We ran LDA on Sr2GaSi (Amm2) and found that its formation energy is -0.51 eV/atom.
We ran MS-B86bl on trigonal SnHf3CGe3 (P3m1) and found that its formation energy is 0.53 eV/atom.